With DFT (PBEsol), we obtain for a Co_Mn center (6-fold site) in NiMn5S8 [I-4m2] (substitution level 1/10) a substitution energy of 0.4 eV.